Calculated properties

Compound & Case & Method & Remark & Electron capture cross-section σn at 300 K via direct multiphonon emission, defect charge q = -1 before capture [cm²] \\
\hline
baddeleyite-type hafnium(IV) oxide & point defect Pd_Hf, total magnetization (μB): 1 for q = -1, 0 for q = -2, metastable minimum for q = -1 & r2SCAN + one-dimensional multiphonon theory with HSE06 coupling & a lower electronic state was found; the carrier changes its orbital on the way; from an extrapolated curve; other routes probably dominate; such values missed their lab check badly, and real capture can be far faster & 5.3e-23 \\